First-principles data

PBEsol run on polar orthorhombic ZrO₂ (space group Pca2_1) with 3.12% of the cations replaced by Ba and 3.12% by W, σ = 0, single SQS configuration, Zr₃₀BaWO₆₄ (remark: not checked against measurements) finished: one third of the trace of the optical dielectric tensor = 5.57
DD-PBE0 on HSE06 geometries run on monoclinic ZrO₂ [No. 14], defect pair of a Nb-for-Zr substitution and an Y-for-Zr substitution, charge -1, spin 1/2, about C1 symmetry, nucleus: Zr with 7 O at 2.05 to 2.28 Å, 3.42 Å from the atom with the most spin finished: Voronoi atomic spin population ρ = 0.008 electrons
G0W0@ωB97X-D3(BJ)//ωB97X-D3(BJ) run on gaseous WOCl4(OH2), name: aquatetrachlorooxotungsten (remark: not checked against measurements) finished: vertical ionization energy from occupied level 19 (counted from the HOMO, degenerate levels as one) = 29.5 eV, vertical ionization energy from occupied level 20 (counted from the HOMO, degenerate levels as one) = 34.3 eV
r2SCAN run on α-quartz SiO2 [P3221], Ge on Si's site next to interstitial Na, net spin 0 μB at charge +1 and 1 μB at charge 0, in a metastable form at charge 0 (remark: one charge is never the lowest (negative U); such barriers missed their lab check, and real ones can be far lower) finished: classical h⁺ capture barrier (CCD curve crossing, q_initial = 0) = 1.12 eV